HSE06 + Boltzmann transport with a constant mean free path gives antiperovskite InTi3C (after r2SCAN structural relaxation) (remark: the same calculation in r2SCAN missed its lab check) a 1/(e·abs(mean R_H)) at 295 K of 2.62 ×10²² cm⁻³ and a carrier Hall mobility normalised to a mean free path of 1 nm at 295 K of 1.41 cm²/Vs. r2SCAN + Boltzmann transport with a constant mean free path gives ReAl12 in Im-3 (r2SCAN structure) (remark: this method missed its lab check) a 1/(e·abs(mean R_H)) at 295 K of 0.675 ×10²² cm⁻³ and a carrier Hall mobility normalised to a mean free path of 1 nm at 295 K of 3.95 cm²/Vs. r2SCAN + spin-orbit coupling + Boltzmann transport with a constant mean free path predicts that B19 MoRh in Pmma (r2SCAN structure, axes b < a < c) (remark: the same calculation in r2SCAN missed its lab check; the lattice has imaginary phonons at 295 K in one or more functionals) has a 1/(e·abs(mean R_H)) at 295 K of 4.28 ×10²² cm⁻³ and a carrier Hall mobility normalised to a mean free path of 1 nm at 295 K of 2.25 cm²/Vs. r2SCAN + Boltzmann transport with a constant mean free path predicts that IrGe4 in P3_121, No. 152 (after r2SCAN structural relaxation) (remark: this method missed its lab check; so anisotropic that a polycrystal's value can lie far from the mean) has a 1/(e·abs(mean R_H)) at 295 K of 0.280 ×10²² cm⁻³ and a carrier Hall mobility normalised to a mean free path of 1 nm at 295 K of 5.23 cm²/Vs. r2SCAN + Boltzmann transport with a constant mean free path predicts that NiHf6Sb2 in P-62m, No. 189 (after r2SCAN structural relaxation) (remark: this method missed its lab check; so anisotropic that a polycrystal's value can lie far from the mean) has a 1/(e·abs(mean R_H)) at 295 K of 0.283 ×10²² cm⁻³. r2SCAN + Boltzmann transport with a constant mean free path gives Ag4Sc in I4/m, No. 87 (after r2SCAN structural relaxation) (remark: this method missed its lab check) a 1/(e·abs(mean R_H)) at 295 K of 2.35 ×10²² cm⁻³ and a carrier Hall mobility normalised to a mean free path of 1 nm at 295 K of 1.64 cm²/Vs. HSE06 + Boltzmann transport with a constant mean free path predicts that RhNb in P4/mmm, No. 123 (after r2SCAN structural relaxation) (remark: the same calculation in r2SCAN missed its lab check; the lattice has imaginary phonons at 295 K in one or more functionals) has a 1/(e·abs(mean R_H)) at 295 K of 8.26 ×10²² cm⁻³ and a carrier Hall mobility normalised to a mean free path of 1 nm at 295 K of 1.29 cm²/Vs. LAK + Boltzmann transport with a constant mean free path gives YMgCu4 in F-43m (r2SCAN structure) (remark: the same calculation in r2SCAN missed its lab check) a 1/(e·abs(mean R_H)) at 295 K of 11.5 ×10²² cm⁻³ and a carrier Hall mobility normalised to a mean free path of 1 nm at 295 K of 0.409 cm²/Vs. r2SCAN + spin-orbit coupling + Boltzmann transport with a constant mean free path predicts that Chevrel-phase Mo6YS8 (after r2SCAN structural relaxation) (remark: the same calculation in r2SCAN missed its lab check; so anisotropic that a polycrystal's value can lie far from the mean) has a 1/(e·abs(mean R_H)) at 295 K of 0.369 ×10²² cm⁻³ and a carrier Hall mobility normalised to a mean free path of 1 nm at 295 K of 3.51 cm²/Vs. r2SCAN + Boltzmann transport with a constant mean free path gives HfIr3B4 in P63/m (r2SCAN structure) (remark: this method missed its lab check; so anisotropic that a polycrystal's value can lie far from the mean) a 1/(e·abs(mean R_H)) at 295 K of 1.38 ×10²² cm⁻³ and a carrier Hall mobility normalised to a mean free path of 1 nm at 295 K of 2.27 cm²/Vs. HSE06 + Boltzmann transport with a constant mean free path predicts that ReZrSi in P-62m, No. 189 (after r2SCAN structural relaxation) (remark: the same calculation in r2SCAN missed its lab check; so anisotropic that a polycrystal's value can lie far from the mean) has a 1/(e·abs(mean R_H)) at 295 K of 0.339 ×10²² cm⁻³ and a carrier Hall mobility normalised to a mean free path of 1 nm at 295 K of 4.94 cm²/Vs. HSE06 + Boltzmann transport with a constant mean free path gives Rh7Mg4As6 in Im-3m, No. 229 (after r2SCAN structural relaxation) (remark: the same calculation in r2SCAN missed its lab check) a 1/(e·abs(mean R_H)) at 295 K of 0.737 ×10²² cm⁻³ and a carrier Hall mobility normalised to a mean free path of 1 nm at 295 K of 2.82 cm²/Vs. r2SCAN + Boltzmann transport with a constant mean free path predicts that Nb3B3C in Cmcm, No. 63 (r²SCAN geometry, c < a < b setting) (remark: this method missed its lab check; so anisotropic that a polycrystal's value can lie far from the mean) has a 1/(e·abs(mean R_H)) at 295 K of 1.61 ×10²² cm⁻³ and a carrier Hall mobility normalised to a mean free path of 1 nm at 295 K of 2.33 cm²/Vs. r2SCAN + spin-orbit coupling + Boltzmann transport with a constant mean free path predicts that LaMg2Cu9 in P63/mmc (r2SCAN structure) (remark: the same calculation in r2SCAN missed its lab check) has a 1/(e·abs(mean R_H)) at 295 K of 4.31 ×10²² cm⁻³ and a carrier Hall mobility normalised to a mean free path of 1 nm at 295 K of 0.849 cm²/Vs. r2SCAN + Boltzmann transport with a constant mean free path predicts that Ba2NaO in Cmme, No. 67 (geometry optimized at the r²SCAN level, axis convention a < c < b) (remark: this method missed its lab check; without dispersion, so weakly bound layers or chains may lie too far apart; the bands' parts of the mean Hall coefficient nearly cancel, so unequal scattering could change even its sign) has a 1/(e·abs(mean R_H)) at 295 K of 3.56 ×10²² cm⁻³ and a carrier Hall mobility normalised to a mean free path of 1 nm at 295 K of 0.447 cm²/Vs. LAK + Boltzmann transport with a constant mean free path gives Nb5Sr2O9 in P4/mmm, No. 123 (after r2SCAN structural relaxation) (remark: the same calculation in r2SCAN missed its lab check; so anisotropic that a polycrystal's value can lie far from the mean) a 1/(e·abs(mean R_H)) at 295 K of 1.87 ×10²² cm⁻³ and a carrier Hall mobility normalised to a mean free path of 1 nm at 295 K of 1.08 cm²/Vs. PBEsol + Boltzmann transport with a constant mean free path gives Ga2Nb3 in P4/mbm, No. 127 (after r2SCAN structural relaxation) (remark: the same calculation in r2SCAN missed its lab check; so anisotropic that a polycrystal's value can lie far from the mean) a 1/(e·abs(mean R_H)) at 295 K of 2.28 ×10²² cm⁻³ and a carrier Hall mobility normalised to a mean free path of 1 nm at 295 K of 1.56 cm²/Vs. r2SCAN + spin-orbit coupling + Boltzmann transport with a constant mean free path predicts that LuNiSn4 in Cmmm (r2SCAN structure, axes a < c < b) (remark: the same calculation in r2SCAN missed its lab check; so anisotropic that a polycrystal's value can lie far from the mean) has a 1/(e·abs(mean R_H)) at 295 K of 2.48 ×10²² cm⁻³ and a carrier Hall mobility normalised to a mean free path of 1 nm at 295 K of 1.19 cm²/Vs. LAK + Boltzmann transport with a constant mean free path gives Al8Cu4Y in I4/mmm, No. 139 (after r2SCAN structural relaxation) (remark: the same calculation in r2SCAN missed its lab check) a 1/(e·abs(mean R_H)) at 295 K of 23.9 ×10²² cm⁻³ and a carrier Hall mobility normalised to a mean free path of 1 nm at 295 K of 0.148 cm²/Vs. LAK + Boltzmann transport with a constant mean free path gives LuRu3B2 in P6/mmm (r2SCAN structure) (remark: the same calculation in r2SCAN missed its lab check) a 1/(e·abs(mean R_H)) at 295 K of 8.44 ×10²² cm⁻³ and a carrier Hall mobility normalised to a mean free path of 1 nm at 295 K of 0.661 cm²/Vs. PBEsol + Boltzmann transport with a constant mean free path gives A15 Nb3Si in Pm-3n (r2SCAN structure) (remark: the same calculation in r2SCAN missed its lab check; the lattice has imaginary phonons at 295 K in one or more functionals) a 1/(e·abs(mean R_H)) at 295 K of 3.71 ×10²² cm⁻³ and a carrier Hall mobility normalised to a mean free path of 1 nm at 295 K of 1.83 cm²/Vs. LAK + Boltzmann transport with a constant mean free path gives Ti3AlN in Pm-3m (r2SCAN structure) (remark: the same calculation in r2SCAN missed its lab check; the lattice has imaginary phonons at 295 K in one or more functionals) a 1/(e·abs(mean R_H)) at 295 K of 2.17 ×10²² cm⁻³ and a carrier Hall mobility normalised to a mean free path of 1 nm at 295 K of 1.44 cm²/Vs. HSE06 + Boltzmann transport with a constant mean free path predicts that SrCu2Sb2 in P4/nmm (r2SCAN structure) (remark: the same calculation in r2SCAN missed its lab check; so anisotropic that a polycrystal's value can lie far from the mean) has a 1/(e·abs(mean R_H)) at 295 K of 1.14 ×10²² cm⁻³ and a carrier Hall mobility normalised to a mean free path of 1 nm at 295 K of 2.81 cm²/Vs. HSE06 + Boltzmann transport with a constant mean free path predicts that BaCu4As2 in R-3m (r2SCAN structure) (remark: the same calculation in r2SCAN missed its lab check) has a 1/(e·abs(mean R_H)) at 295 K of 0.647 ×10²² cm⁻³ and a carrier Hall mobility normalised to a mean free path of 1 nm at 295 K of 2.12 cm²/Vs.